Mg3Se2S (Immm) / r2SCAN / ΔH_f -1.52 eV atom⁻¹
Ba2Ca2As2O (I4/mmm), electrons / r2SCAN+SOC (remark: The undoped crystal's own electrons and holes change the coefficient by 10 μV/K or more up to 10¹⁸ per cm³ at 900 K, and the second set's often at heavier doping and lower temperature too. Those values hang on the gap, and on giving electrons and holes the same relaxation time. r2SCAN usually makes a gap too narrow. HSE06 gives these bands a gap of 0.97 eV) / (PF/τ)_max (300 K) 2.9 ×10¹⁰ W/(m K² s) / (PF/τ)_max (600 K) 7.7 ×10¹⁰ W/(m K² s) / (PF/τ)_max (900 K) 13 ×10¹⁰ W/(m K² s)
Ba3In2O5Se (P4/mmm) / r2SCAN / phonon cut-off frequency ν_max 721 1/cm / highest zone-center longitudinal optical phonon frequency 721 1/cm / phonon band centre 220 1/cm / Debye temperature θ_D from the average phonon frequency 422 K / largest phonon band gap 42 1/cm / zero-point energy correction 40.9 meV/atom
double perovskite La2NiRuO6 / PBEsol+U / total (electronic + ionic) dielectric constant 21.5
BaGa2O4 (barium gallate) (Ama2) / r2SCAN / energy above the convex hull 11 meV/atom / crystal binding energy relative to isolated atoms 5.17 eV atom⁻¹ / crystallographic density D_x 5.12 g/cm3
LaScGe2O7 (C2) / r2SCAN (remark: signs depend on the cell's orientation) / ionic Pockels coefficient r32 -1.32 pm/V / ionic Pockels coefficient r43 -1.02 pm/V / ionic Pockels coefficient r61 0.52 pm/V / ionic Pockels coefficient r52 0.50 pm/V / ionic Pockels coefficient r12 -0.85 pm/V / ionic Pockels coefficient r41 0.39 pm/V
BaLa2O4 (Cmcm) / r2SCAN (remark: without LO-TO splitting) / highest optical phonon frequency at Γ 516 1/cm
Bi12NbO20 (I23) / r2SCAN / zero-point volume expansion 0.54 % of volume / average atomic volume at 300 K 16.87 Å^3/atom / ρ(300 K) 8.71 g/cm3 / B_static 54 GPa / bulk modulus K at T = 0 K 52 GPa / bulk modulus K at T = 300 K 50 GPa
Ti3O3N2 (Cm) / r2SCAN / energy above the convex hull 10 meV/atom / crystal binding energy relative to isolated atoms 6.63 eV atom⁻¹ / crystallographic density D_x 4.00 g/cm3
Ag2PdF5 (C2/c) / r2SCAN / r.m.s. amplitude of vibration of silver parallel to the a axis at 298 K 0.137 angstrom / b-axis RMS displacement of Ag at 298 K 0.131 angstrom / square root of the c-axis mean-square displacement (MSD) of Ag at 298 K 0.128 angstrom / r.m.s. amplitude of vibration of palladium parallel to the a axis at 298 K 0.111 angstrom / b-axis RMS displacement of Pd at 298 K 0.098 angstrom / square root of the c-axis mean-square displacement (MSD) of Pd at 298 K 0.085 angstrom
BaSrZnAs2 (Cmc2_1) / r2SCAN and r2SCAN+rVV10 / largest component of the Pockels tensor 1.16 pm/V / (n³r)_max 34.2 pm/V / maximum electro-optic figure of merit n³r/ε (ε along the field) 1.90 pm/V
GeP (R-3m), at 300 K / r2SCAN+rVV10 / lattice thermal conductivity 45 W m-1 K-1 / isotopically pure lattice thermal conductivity 55 W m-1 K-1 / lattice thermal conductivity of a polycrystal with 100 nm grains 16 W m-1 K-1 / lattice thermal diffusivity α_L 27 mm²/s / constant-volume volumetric heat capacity ρc_v 1.66 MJ/(m³ K) / heat-capacity-weighted anharmonic phonon linewidth as a percentage of frequency 0.34